Relaxed structures from a DFT study of these cases:
- the reaction Al(SCH3)2* + F* + CH3SH(g) → Al(SCH3)3* + HF(g) at a top Al atom (originally bonded to 5 F) on α-AlF3(01-12) at its fivefold site
- the reaction Al(SCH3)3* → Al vacancy + Al(SCH3)3(g) at a top Al atom (originally bonded to 5 F) on α-AlF3(01-12) at its fivefold site
- the reaction Al* + 3 F* → Al vacancy + AlF3(g) at a top Al atom (originally bonded to 5 F) on α-AlF3(01-12) at its fivefold site
- the reaction Al* + 3 F* + 3 CH3SH(g) → Al vacancy + Al(SCH3)3(g) + 3 HF(g) at a top Al atom (originally bonded to 5 F) on α-AlF3(01-12) at its fivefold site
- the vacancy left by removing a top Al atom (originally bonded to 5 F) and 3 F on α-AlF3(01-12) at its fivefold site
- the etch reaction AlF3(s) + 3 CH3SH(g) → Al(SCH3)3(g) + 3 HF(g) of bulk AlF3 (R-3c)
- a top Al atom (originally bonded to 5 F) carrying 2 SCH3 (the surface has 2 F fewer) on α-AlF3(01-12) at its fivefold site
- a top Al atom (originally bonded to 5 F) carrying 3 SCH3 (the surface has 3 F fewer) on α-AlF3(01-12) at its fivefold site

They can include metastable forms and reference structures, such as a clean host or a free molecule. Learned potentials proposed many of the starting structures, and made any amorphous part.

A slab (Al48C3F141H9S3), relaxed in r2SCAN+rVV10 with the first 56 atoms held:
204
Lattice="13.872 0 0 0.5614 13.8607 0 0 0 30" pbc="T T F"
F 6.68 0.451 6
F 13.616 0.451 6.001
F 3.353 3.916 6
F 10.285 3.914 6.001
F 6.958 7.379 6.001
F 13.898 7.383 6
F 3.633 10.847 6
F 10.57 10.849 6
F 1.965 0.369 7.363
F 8.901 0.369 7.363
F 3.991 1.794 7.396
F 10.927 1.794 7.397
F 5.574 3.834 7.363
F 12.509 3.834 7.362
F 0.663 5.26 7.395
F 7.6 5.259 7.396
F 2.246 7.3 7.363
F 9.181 7.299 7.362
F 4.272 8.725 7.396
F 11.207 8.725 7.395
F 5.854 10.765 7.363
F 12.791 10.765 7.363
F 0.944 12.19 7.396
F 7.88 12.19 7.396
Al 0.153 0.141 7.579
Al 7.089 0.141 7.579
Al 3.762 3.606 7.579
Al 10.697 3.606 7.58
Al 0.434 7.072 7.579
Al 7.37 7.071 7.579
Al 4.042 10.536 7.579
Al 10.978 10.537 7.579
Al 3.605 0.18 7.966
Al 10.541 0.18 7.967
Al 0.277 3.646 7.966
Al 7.214 3.645 7.967
Al 3.886 7.111 7.966
Al 10.822 7.111 7.965
Al 0.559 10.576 7.966
Al 7.494 10.576 7.966
F 6.93 1.913 8.076
F 13.866 1.913 8.076
F 2.002 3.298 8.083
F 8.938 3.297 8.086
F 3.603 5.378 8.076
F 10.539 5.378 8.075
F 5.611 6.763 8.085
F 12.546 6.763 8.082
F 7.211 8.843 8.075
F 14.147 8.843 8.077
F 2.283 10.227 8.084
F 9.219 10.228 8.083
F 3.883 12.308 8.076
F 10.819 12.308 8.077
F 5.891 13.693 8.084
F 12.827 13.693 8.084
F 4.129 3.333 9.431
F 0.824 6.805 9.418
F 7.745 6.793 9.413
F 4.416 10.268 9.422
F 11.351 10.315 9.44
F 1.09 13.738 9.429
F 8.026 13.734 9.43
F 11.057 3.342 9.456
F 3.302 0.599 9.622
F 10.235 0.57 9.628
F 6.868 4.058 9.615
F 13.861 4.077 9.614
F 3.581 7.536 9.616
F 10.493 7.55 9.587
F 7.184 11.012 9.609
F 14.14 11.001 9.62
F 9.036 4.065 10.815
F 11.24 5.492 10.782
F 7.88 8.943 10.849
F 5.46 0.597 10.909
F 12.391 0.582 10.941
F 0.681 2.018 10.907
F 7.598 2.008 10.902
F 2.127 4.053 10.925
F 4.281 5.472 10.881
F 5.749 7.529 10.878
F 12.692 7.557 10.878
F 0.976 8.943 10.891
F 2.419 10.992 10.893
F 9.345 11.02 10.931
F 4.559 12.409 10.897
F 11.502 12.426 10.966
Al 0.277 0.276 11.139
Al 7.214 0.271 11.146
Al 3.891 3.735 11.146
Al 0.565 7.208 11.127
Al 7.505 7.198 11.123
Al 4.164 10.664 11.136
Al 11.1 10.673 11.189
Al 7.376 3.751 11.349
Al 10.79 3.779 11.251
Al 4.041 7.202 11.342
Al 10.963 7.176 11.285
Al 7.628 10.669 11.329
Al 3.749 0.277 11.36
Al 10.664 0.297 11.382
Al 0.39 3.755 11.351
Al 0.704 10.669 11.36
F 10.656 8.956 11.51
F 3.503 2.038 11.632
F 10.413 2.022 11.627
F 5.61 3.421 11.63
F 12.55 3.407 11.608
F 7.093 5.511 11.622
F 14.045 5.524 11.617
F 2.289 6.876 11.608
F 9.209 6.873 11.584
F 3.78 8.963 11.624
F 5.872 10.341 11.589
F 12.834 10.341 11.598
F 7.365 12.434 11.613
F 14.338 12.434 11.632
F 2.559 13.814 11.621
F 9.481 13.799 11.64
F 6.942 0.737 12.9
F 13.865 0.743 12.877
F 3.581 4.195 12.893
F 10.476 4.23 12.858
F 7.23 7.667 12.873
F 14.176 7.656 12.889
F 3.874 11.126 12.883
F 10.875 11.137 12.944
F 11.356 6.804 12.979
F 7.942 10.333 13.037
F 4.131 0.016 13.097
F 7.797 3.494 13.084
F 0.747 3.557 13.12
F 4.472 6.91 13.056
F 1.107 10.382 13.089
F 10.974 0.08 13.203
F 11.714 9.009 13.637
F 8.085 12.485 14.292
F 5.774 4.082 14.388
F 2.487 7.539 14.35
F 9.418 7.743 14.416
F 4.595 9.054 14.405
F 1.25 12.52 14.393
Al 0.388 0.389 14.508
Al 7.3 0.358 14.541
F 2.119 0.644 14.47
F 4.271 2.133 14.472
Al 4.031 3.871 14.526
F 8.038 5.639 14.465
Al 0.759 7.388 14.523
Al 7.669 7.352 14.507
Al 4.29 10.794 14.522
F 13.009 10.877 14.532
F 6.015 11.016 14.475
Al 11.241 7.593 14.61
Al 11.272 10.475 14.586
F 9.05 0.394 14.747
F 12.632 4.273 14.676
F 0.966 5.643 14.663
Al 3.888 0.38 14.941
Al 0.526 3.856 14.921
Al 7.615 3.857 14.887
Al 4.245 7.303 14.88
F 9.531 10.36 14.888
Al 0.895 10.787 14.948
Al 7.788 10.759 14.858
Al 10.801 0.004 15.031
F 12.621 0.034 15.024
F 5.687 0.071 15.145
F 0.194 2.047 15.091
F 7.222 2.032 15.095
F 2.353 3.577 15.11
F 3.902 5.507 15.145
F 6.031 6.972 15.067
F 12.963 7.179 15.063
F 2.689 10.466 15.116
F 4.142 12.445 15.13
F 0.693 8.98 15.228
F 7.441 8.965 15.166
F 11.125 12.143 15.262
F 10.879 6.062 15.362
S 9.887 3.181 15.659
F 11.288 9.001 15.823
Al 11.608 4.645 16.226
F 7.154 4.293 16.443
F 3.603 0.776 16.533
F 3.909 7.702 16.466
F 7.634 11.227 16.452
F 0.675 11.265 16.528
F 10.804 0.48 16.613
S 13.837 4.029 17.152
H 8.669 1.862 17.261
C 9.369 2.689 17.349
H 8.891 5.798 17.355
H 13.97 6.463 17.383
H 1.712 5.666 17.479
H 9.739 7.371 17.531
H 8.896 3.53 17.84
C 0.66 5.61 17.76
H 10.245 2.354 17.891
C 9.573 6.386 17.971
S 11.161 5.514 18.222
H 0.574 5.608 18.843
H 9.116 6.523 18.949

A slab (Al48C3F141H9S3), relaxed in r2SCAN+rVV10 with the first 56 atoms held:
204
Lattice="13.872 0 0 0.5614 13.8607 0 0 0 30" pbc="T T F"
F 6.68 0.451 6
F 13.616 0.451 6.001
F 3.353 3.916 6
F 10.285 3.914 6.001
F 6.958 7.379 6.001
F 13.898 7.383 6
F 3.633 10.847 6
F 10.57 10.849 6
F 1.965 0.369 7.363
F 8.901 0.369 7.363
F 3.991 1.794 7.396
F 10.927 1.794 7.397
F 5.574 3.834 7.363
F 12.509 3.834 7.362
F 0.663 5.26 7.395
F 7.6 5.259 7.396
F 2.246 7.3 7.363
F 9.181 7.299 7.362
F 4.272 8.725 7.396
F 11.207 8.725 7.395
F 5.854 10.765 7.363
F 12.791 10.765 7.363
F 0.944 12.19 7.396
F 7.88 12.19 7.396
Al 0.153 0.141 7.579
Al 7.089 0.141 7.579
Al 3.762 3.606 7.579
Al 10.697 3.606 7.58
Al 0.434 7.072 7.579
Al 7.37 7.071 7.579
Al 4.042 10.536 7.579
Al 10.978 10.537 7.579
Al 3.605 0.18 7.966
Al 10.541 0.18 7.967
Al 0.277 3.646 7.966
Al 7.214 3.645 7.967
Al 3.886 7.111 7.966
Al 10.822 7.111 7.965
Al 0.559 10.576 7.966
Al 7.494 10.576 7.966
F 6.93 1.913 8.076
F 13.866 1.913 8.076
F 2.002 3.298 8.083
F 8.938 3.297 8.086
F 3.603 5.378 8.076
F 10.539 5.378 8.075
F 5.611 6.763 8.085
F 12.546 6.763 8.082
F 7.211 8.843 8.075
F 14.147 8.843 8.077
F 2.283 10.227 8.084
F 9.219 10.228 8.083
F 3.883 12.308 8.076
F 10.819 12.308 8.077
F 5.891 13.693 8.084
F 12.827 13.693 8.084
F 4.148 3.333 9.422
F 0.813 6.799 9.423
F 7.745 6.804 9.414
F 4.423 10.269 9.426
F 11.369 10.275 9.417
F 1.103 13.723 9.426
F 8.032 13.737 9.427
F 11.062 3.362 9.458
F 3.302 0.605 9.62
F 10.237 0.569 9.623
F 6.852 4.076 9.603
F 13.846 4.078 9.608
F 3.562 7.539 9.614
F 10.505 7.539 9.612
F 7.172 11.014 9.611
F 14.127 10.997 9.619
F 9.033 4.084 10.809
F 11.226 5.497 10.85
F 5.468 0.598 10.889
F 12.411 0.584 10.89
F 0.686 2 10.874
F 7.594 2.026 10.884
F 2.134 4.048 10.865
F 4.272 5.484 10.881
F 5.726 7.534 10.852
F 12.674 7.522 10.899
F 0.953 8.936 10.877
F 7.878 8.96 10.857
F 2.418 10.984 10.887
F 9.349 10.994 10.854
F 4.564 12.412 10.886
F 11.506 12.414 10.929
Al 0.282 0.267 11.14
Al 7.228 0.283 11.141
Al 3.886 3.741 11.127
Al 0.547 7.196 11.135
Al 7.483 7.221 11.118
Al 4.17 10.673 11.14
Al 11.102 10.662 11.128
Al 0.403 3.731 11.325
Al 7.37 3.77 11.31
Al 10.794 3.772 11.26
Al 4.021 7.215 11.343
Al 7.641 10.686 11.338
Al 3.757 0.28 11.352
Al 10.694 0.299 11.378
Al 10.948 7.178 11.355
Al 0.702 10.661 11.353
F 3.514 2.045 11.626
F 10.411 2.029 11.593
F 5.606 3.445 11.635
F 12.562 3.406 11.616
F 7.08 5.528 11.604
F 14.066 5.496 11.626
F 2.273 6.891 11.618
F 9.181 6.906 11.614
F 3.784 8.976 11.628
F 10.715 8.957 11.596
F 12.823 10.343 11.613
F 5.885 10.358 11.616
F 7.39 12.446 11.619
F 14.343 12.425 11.63
F 2.568 13.817 11.623
F 9.495 13.81 11.634
F 7.129 7.739 12.842
F 10.776 11.103 12.849
F 13.857 0.727 12.893
F 6.915 0.759 12.882
F 3.551 4.223 12.869
F 10.451 4.201 12.869
F 14.114 7.67 12.874
F 3.861 11.149 12.883
F 0.872 3.427 13.043
F 4.161 0.005 13.082
F 11.121 0.115 13.12
F 7.771 3.498 13.057
F 4.421 6.938 13.072
F 11.296 6.875 13.088
F 1.1 10.356 13.074
F 8.037 10.417 13.061
F 11.486 9.016 14.243
F 7.743 5.659 14.267
F 2.137 0.566 14.434
F 9.099 0.656 14.409
F 4.251 2.157 14.384
F 5.693 4.108 14.442
F 0.955 5.577 14.375
F 2.394 7.543 14.397
F 9.276 7.612 14.44
F 4.556 9.079 14.425
F 12.963 10.935 14.444
F 6.024 11.05 14.393
F 1.222 12.483 14.382
F 8.173 12.565 14.417
Al 0.385 0.348 14.526
Al 7.37 0.45 14.52
Al 3.954 3.884 14.501
F 12.722 3.944 14.496
Al 0.646 7.322 14.509
Al 7.543 7.405 14.476
Al 11.209 10.726 14.477
Al 4.287 10.822 14.523
Al 0.589 3.819 14.804
Al 7.436 3.945 14.767
Al 3.914 0.398 14.908
Al 4.146 7.338 14.901
Al 11.074 7.31 14.885
Al 0.85 10.747 14.915
Al 7.793 10.816 14.897
Al 10.823 0.325 15
F 11.227 2.097 14.997
F 11.1 12.377 14.992
F 5.735 0.186 15.121
F 7.312 2.145 15.074
F 2.358 3.539 15.134
F 3.84 5.52 15.129
F 5.944 7.044 15.122
F 12.897 6.964 15.074
F 7.412 9.028 15.123
F 9.579 10.439 15.083
F 2.664 10.486 15.1
F 12.657 0.033 15.174
F 0.324 2 15.158
F 0.551 8.946 15.166
F 4.193 12.462 15.167
S 10.317 5.166 15.679
Al 11.79 3.468 16.084
F 7.446 4.279 16.387
F 10.924 8.011 16.408
F 3.613 0.871 16.481
F 3.834 7.722 16.49
F 0.599 11.193 16.497
F 7.489 11.228 16.48
F 10.336 0.313 16.593
S 13.904 4.411 16.943
H 8.94 6.346 17.253
C 9.759 5.636 17.352
H 1.688 2.758 17.587
H 9.402 4.731 17.833
H 10.57 6.105 17.897
S 11.194 2.514 18.007
C 0.791 3.17 18.046
H 13.935 2.383 18.235
H 12.18 4.594 18.914
H 1.053 3.671 18.974
C 11.664 3.718 19.301
H 10.76 4.042 19.813
H 12.31 3.216 20.02

A slab (Al48C3F141H9S3), relaxed in r2SCAN+rVV10 with the first 56 atoms held:
204
Lattice="13.872 0 0 0.5614 13.8607 0 0 0 30" pbc="T T F"
F 6.68 0.451 6
F 13.616 0.451 6.001
F 3.353 3.916 6
F 10.285 3.914 6.001
F 6.958 7.379 6.001
F 13.898 7.383 6
F 3.633 10.847 6
F 10.57 10.849 6
F 1.965 0.369 7.363
F 8.901 0.369 7.363
F 3.991 1.794 7.396
F 10.927 1.794 7.397
F 5.574 3.834 7.363
F 12.509 3.834 7.362
F 0.663 5.26 7.395
F 7.6 5.259 7.396
F 2.246 7.3 7.363
F 9.181 7.299 7.362
F 4.272 8.725 7.396
F 11.207 8.725 7.395
F 5.854 10.765 7.363
F 12.791 10.765 7.363
F 0.944 12.19 7.396
F 7.88 12.19 7.396
Al 0.153 0.141 7.579
Al 7.089 0.141 7.579
Al 3.762 3.606 7.579
Al 10.697 3.606 7.58
Al 0.434 7.072 7.579
Al 7.37 7.071 7.579
Al 4.042 10.536 7.579
Al 10.978 10.537 7.579
Al 3.605 0.18 7.966
Al 10.541 0.18 7.967
Al 0.277 3.646 7.966
Al 7.214 3.645 7.967
Al 3.886 7.111 7.966
Al 10.822 7.111 7.965
Al 0.559 10.576 7.966
Al 7.494 10.576 7.966
F 6.93 1.913 8.076
F 13.866 1.913 8.076
F 2.002 3.298 8.083
F 8.938 3.297 8.086
F 3.603 5.378 8.076
F 10.539 5.378 8.075
F 5.611 6.763 8.085
F 12.546 6.763 8.082
F 7.211 8.843 8.075
F 14.147 8.843 8.077
F 2.283 10.227 8.084
F 9.219 10.228 8.083
F 3.883 12.308 8.076
F 10.819 12.308 8.077
F 5.891 13.693 8.084
F 12.827 13.693 8.084
F 4.134 3.328 9.428
F 11.065 3.364 9.45
F 0.824 6.809 9.422
F 7.746 6.791 9.415
F 4.419 10.264 9.424
F 11.369 10.3 9.425
F 1.087 13.732 9.423
F 8.026 13.724 9.425
F 3.301 0.597 9.621
F 10.231 0.573 9.624
F 6.86 4.058 9.61
F 13.86 4.081 9.613
F 3.577 7.531 9.617
F 10.509 7.567 9.601
F 7.174 10.995 9.613
F 14.129 10.996 9.622
F 9.034 4.076 10.798
F 11.245 5.513 10.815
F 5.462 0.582 10.898
F 12.385 0.593 10.938
F 0.682 2.015 10.882
F 7.593 1.996 10.89
F 2.133 4.047 10.913
F 4.277 5.466 10.883
F 5.743 7.512 10.875
F 12.697 7.561 10.869
F 0.965 8.948 10.904
F 7.877 8.931 10.861
F 2.418 10.988 10.892
F 9.344 10.996 10.874
F 4.56 12.4 10.892
F 11.504 12.443 10.953
Al 0.274 0.281 11.128
Al 7.213 0.257 11.14
Al 3.892 3.727 11.143
Al 0.56 7.205 11.136
Al 7.502 7.186 11.129
Al 4.167 10.657 11.139
Al 11.1 10.685 11.138
Al 10.792 3.797 11.244
Al 0.395 3.749 11.346
Al 7.378 3.74 11.328
Al 4.034 7.195 11.345
Al 10.973 7.201 11.322
Al 7.634 10.654 11.337
Al 3.749 0.267 11.355
Al 10.658 0.324 11.389
Al 0.702 10.674 11.36
F 3.509 2.028 11.631
F 10.39 2.05 11.583
F 5.613 3.414 11.626
F 12.552 3.408 11.606
F 7.102 5.495 11.624
F 14.05 5.515 11.62
F 2.282 6.879 11.611
F 9.213 6.891 11.592
F 3.784 8.959 11.622
F 10.711 8.983 11.584
F 5.879 10.337 11.609
F 12.821 10.365 11.623
F 7.379 12.416 11.612
F 14.335 12.44 11.624
F 2.558 13.811 11.612
F 9.478 13.795 11.631
F 6.933 0.703 12.899
F 13.857 0.754 12.859
F 3.591 4.183 12.89
F 10.467 4.228 12.853
F 7.18 7.639 12.869
F 14.157 7.646 12.894
F 3.869 11.117 12.884
F 10.789 11.178 12.863
F 11.394 6.936 13.018
F 7.8 3.443 13.058
F 0.788 3.511 13.096
F 4.427 6.902 13.066
F 8.004 10.318 13.051
F 1.096 10.405 13.088
F 4.718 13.854 13.083
F 10.911 0.213 13.215
F 11.578 9.082 14.098
F 9.351 7.618 14.326
F 8.05 12.444 14.29
F 2.126 0.602 14.37
F 5.775 4.071 14.404
F 7.984 5.56 14.45
F 2.434 7.531 14.428
F 4.552 9.03 14.399
F 1.199 12.533 14.435
Al 7.247 0.311 14.547
Al 0.383 0.397 14.485
F 4.287 2.112 14.456
Al 4.031 3.853 14.522
Al 7.637 7.297 14.496
Al 0.692 7.354 14.541
Al 11.229 10.745 14.477
Al 4.273 10.768 14.524
F 6.008 10.957 14.474
F 12.976 10.999 14.468
F 12.681 4.164 14.619
F 0.963 5.603 14.608
Al 7.583 3.789 14.833
Al 11.129 7.452 14.785
Al 3.859 0.362 14.915
F 8.959 0.363 14.862
Al 0.566 3.825 14.903
Al 4.208 7.287 14.9
Al 7.795 10.716 14.884
Al 0.856 10.779 14.939
F 12.594 0.194 15.011
F 9.599 10.402 15.021
Al 10.763 0.28 15.1
F 0.304 2.031 15.116
F 7.165 2.005 15.057
F 2.38 3.54 15.106
F 3.895 5.488 15.145
F 6.008 6.951 15.067
F 12.93 7.068 15.1
F 2.654 10.461 15.108
F 11.106 12.35 15.127
F 4.135 12.424 15.124
F 5.649 0.04 15.176
F 10.82 5.765 15.183
F 7.472 8.93 15.155
F 0.582 8.986 15.166
S 10.023 2.896 15.598
Al 11.648 4.521 16.164
F 10.906 8.204 16.273
F 7.282 4.175 16.431
F 3.504 0.777 16.492
F 3.942 7.701 16.49
F 0.609 11.216 16.524
F 7.59 11.203 16.464
F 10.867 0.321 16.761
S 13.906 4.203 17.11
H 8.727 1.671 17.225
C 9.435 2.493 17.292
H 8.865 5.532 17.318
H 13.15 1.903 17.509
H 8.95 3.372 17.696
H 9.57 7.095 17.829
H 0.997 2.151 17.937
H 10.28 2.194 17.896
C 13.87 2.582 17.962
C 9.482 6.035 18.062
S 11.163 5.325 18.157
H 13.579 2.782 18.99
H 9.006 5.912 19.033

A slab (Al48C3F141H9S3), relaxed in r2SCAN+rVV10 with the first 56 atoms held:
204
Lattice="13.872 0 0 0.5614 13.8607 0 0 0 30" pbc="T T F"
F 6.68 0.451 6
F 13.616 0.451 6.001
F 3.353 3.916 6
F 10.285 3.914 6.001
F 6.958 7.379 6.001
F 13.898 7.383 6
F 3.633 10.847 6
F 10.57 10.849 6
F 1.965 0.369 7.363
F 8.901 0.369 7.363
F 3.991 1.794 7.396
F 10.927 1.794 7.397
F 5.574 3.834 7.363
F 12.509 3.834 7.362
F 0.663 5.26 7.395
F 7.6 5.259 7.396
F 2.246 7.3 7.363
F 9.181 7.299 7.362
F 4.272 8.725 7.396
F 11.207 8.725 7.395
F 5.854 10.765 7.363
F 12.791 10.765 7.363
F 0.944 12.19 7.396
F 7.88 12.19 7.396
Al 0.153 0.141 7.579
Al 7.089 0.141 7.579
Al 3.762 3.606 7.579
Al 10.697 3.606 7.58
Al 0.434 7.072 7.579
Al 7.37 7.071 7.579
Al 4.042 10.536 7.579
Al 10.978 10.537 7.579
Al 3.605 0.18 7.966
Al 10.541 0.18 7.967
Al 0.277 3.646 7.966
Al 7.214 3.645 7.967
Al 3.886 7.111 7.966
Al 10.822 7.111 7.965
Al 0.559 10.576 7.966
Al 7.494 10.576 7.966
F 6.93 1.913 8.076
F 13.866 1.913 8.076
F 2.002 3.298 8.083
F 8.938 3.297 8.086
F 3.603 5.378 8.076
F 10.539 5.378 8.075
F 5.611 6.763 8.085
F 12.546 6.763 8.082
F 7.211 8.843 8.075
F 14.147 8.843 8.077
F 2.283 10.227 8.084
F 9.219 10.228 8.083
F 3.883 12.308 8.076
F 10.819 12.308 8.077
F 5.891 13.693 8.084
F 12.827 13.693 8.084
F 4.134 3.328 9.428
F 0.824 6.809 9.422
F 7.746 6.79 9.415
F 4.419 10.265 9.424
F 11.369 10.3 9.425
F 1.087 13.732 9.423
F 8.025 13.724 9.425
F 11.066 3.364 9.45
F 3.301 0.597 9.621
F 10.23 0.572 9.624
F 6.859 4.058 9.61
F 13.86 4.081 9.612
F 3.577 7.531 9.617
F 10.509 7.568 9.601
F 7.175 10.995 9.613
F 14.13 10.995 9.622
F 9.034 4.076 10.798
F 11.245 5.514 10.816
F 5.462 0.582 10.899
F 12.384 0.592 10.936
F 0.682 2.015 10.882
F 7.593 1.996 10.891
F 2.133 4.047 10.913
F 4.277 5.466 10.883
F 5.743 7.511 10.874
F 12.697 7.562 10.87
F 0.965 8.947 10.906
F 7.877 8.931 10.861
F 2.418 10.988 10.893
F 9.344 10.996 10.874
F 4.56 12.4 10.892
F 11.504 12.443 10.955
Al 0.274 0.281 11.127
Al 7.213 0.257 11.141
Al 3.892 3.727 11.142
Al 0.56 7.205 11.136
Al 7.502 7.186 11.129
Al 4.167 10.657 11.139
Al 11.101 10.685 11.138
Al 10.793 3.797 11.244
Al 0.395 3.749 11.346
Al 7.378 3.739 11.327
Al 4.033 7.195 11.344
Al 10.973 7.201 11.322
Al 7.635 10.653 11.338
Al 3.749 0.267 11.354
Al 10.657 0.324 11.39
Al 0.702 10.674 11.36
F 3.509 2.028 11.631
F 10.39 2.05 11.583
F 5.613 3.414 11.626
F 12.553 3.408 11.607
F 7.102 5.495 11.624
F 14.049 5.515 11.62
F 2.282 6.878 11.611
F 9.213 6.891 11.592
F 3.784 8.959 11.622
F 10.711 8.983 11.585
F 5.879 10.336 11.609
F 12.822 10.364 11.623
F 7.379 12.415 11.613
F 14.336 12.44 11.624
F 2.558 13.811 11.611
F 9.477 13.795 11.631
F 6.934 0.702 12.901
F 13.855 0.754 12.856
F 3.591 4.185 12.889
F 10.467 4.227 12.852
F 7.178 7.639 12.868
F 14.157 7.643 12.897
F 3.871 11.118 12.884
F 10.79 11.177 12.864
F 11.395 6.938 13.019
F 7.798 3.442 13.057
F 0.79 3.516 13.097
F 4.427 6.902 13.066
F 8.004 10.317 13.051
F 1.097 10.403 13.088
F 4.719 13.853 13.082
F 10.907 0.216 13.217
F 11.579 9.082 14.108
F 9.35 7.616 14.32
F 8.047 12.443 14.293
F 2.125 0.602 14.363
F 5.773 4.071 14.408
F 7.983 5.559 14.447
F 2.433 7.531 14.426
F 4.553 9.03 14.399
F 1.202 12.532 14.428
Al 7.245 0.31 14.55
Al 0.382 0.395 14.481
F 4.288 2.113 14.451
Al 4.029 3.853 14.522
Al 7.637 7.295 14.495
Al 0.691 7.355 14.545
Al 11.231 10.747 14.477
Al 4.274 10.769 14.525
F 6.009 10.957 14.48
F 12.978 11.001 14.468
F 12.683 4.167 14.617
F 0.963 5.604 14.623
Al 7.581 3.789 14.831
Al 11.125 7.449 14.787
Al 3.857 0.364 14.912
F 8.956 0.36 14.873
Al 0.566 3.823 14.905
Al 4.207 7.287 14.898
Al 7.797 10.713 14.885
Al 0.859 10.78 14.938
F 12.594 0.19 15.009
F 9.601 10.401 15.019
Al 10.764 0.284 15.103
F 0.302 2.029 15.107
F 7.165 2.006 15.057
F 2.38 3.539 15.107
F 3.894 5.488 15.145
F 6.007 6.95 15.067
F 12.928 7.07 15.103
F 2.656 10.461 15.108
F 4.135 12.425 15.124
F 11.107 12.351 15.127
F 5.646 0.042 15.179
F 10.818 5.76 15.18
F 7.472 8.928 15.155
F 0.583 8.988 15.17
S 10.031 2.888 15.596
Al 11.651 4.519 16.162
F 10.892 8.193 16.277
F 7.29 4.175 16.43
F 3.492 0.788 16.485
F 3.939 7.701 16.488
F 0.616 11.226 16.522
F 7.599 11.193 16.468
F 10.875 0.318 16.765
S 13.9 4.178 17.115
H 8.729 1.669 17.223
C 9.439 2.489 17.29
H 8.881 5.555 17.292
H 13.095 1.887 17.474
H 8.956 3.371 17.69
H 0.946 2.089 17.91
H 10.282 2.189 17.898
C 13.828 2.542 17.94
H 9.569 7.098 17.877
C 9.484 6.03 18.066
S 11.167 5.324 18.155
H 13.54 2.731 18.97
H 8.993 5.863 19.023
